{"compound": "ZnEt2 adsorbed on hydroxylated monoclinic ZrO2(001), with 7.5 bridging OH per nm²", "system": "coverage 0.93 per nm², intact", "method": "r²SCAN+rVV10", "shortest interfacial Zn-O bond, adsorbate Zn to substrate O [Å]": 2.18, "largest Zn-C bond length change upon adsorption [Å]": 0.052}